First-principles data

VMnNiIr (space group No. 47) was studied in r2SCAN meta-GGA, where its logarithmic volume derivative of the magnetic moment equals 1.66 and its bulk modulus −V(∂P/∂V) equals 193 GPa.
Within r2SCAN meta-GGA, CaAg7Ga5 (space group No. 44) is found to have an orbital-resolved DOS at E_F for Ca 3d (eV⁻¹ per Ca atom) of 0.46, an orbital-resolved DOS at E_F for Ag 4d (eV⁻¹ per Ag atom) of 0.052, an orbital-resolved DOS at E_F for Ga 4s (eV⁻¹ per Ga atom) of 0.11 and an orbital-resolved DOS at E_F for Ga 4p (eV⁻¹ per Ga atom) of 0.33.
Rb2HfSeS2 (space group No. 63) was studied in r²SCAN+rVV10, where its n-type DOS effective mass equals 1.4 mₑ, its effective density of states in the conduction band at 300 K equals 4e+19 cm^-3, its energy offset of the second conduction band from the first equals 1.00 eV, its effective mass of a hole (m*_h) equals 0.93 mₑ, its valence band DOS mass equals 1.5 mₑ and its effective valence band density of states (300 K) equals 4.7e+19 cm^-3.
Within HSE06 hybrid DFT, C16H12N4S2 (space group No. 2) is found to have a calculated energy band gap of 2.7 eV.
Within r2SCAN meta-GGA, Y3RuSi3 (space group No. 12) is found to have a logarithmic volume derivative of the magnetic moment of -0.50 and a bulk modulus −V(∂P/∂V) of 103 GPa.
Within r2SCAN meta-GGA, CsLaMo2O8 (space group No. 164) is found to have an n-type DOS effective mass of 3.0 mₑ, an effective density of states in the conduction band at 300 K of 1.3e+20 cm^-3, an energy offset of the second conduction band from the first of 0.00 eV, an effective mass of a hole (m*_h) of 5.7 mₑ, a valence band DOS mass of 13 mₑ and an effective valence band density of states (300 K) of 1.1e+21 cm^-3.
Within r²SCAN+rVV10, Cs5AtBr4 (space group No. 71) is found to have a formation energy of -1.9 eV atom⁻¹.
Within r2SCAN meta-GGA, Ta4Rh3 (space group No. 191) is found to have a calculated energy band gap of 0.0 eV.